Simulation summary

Q: What does r²SCAN give for monoclinic MgSc2GeO6 [P21/c, monoclinic] (at 15 gigapascals) (remark: without LO-TO splitting)?
A: The highest phonon wavenumber at q = 0 (without LO–TO splitting) is 766 cm-1.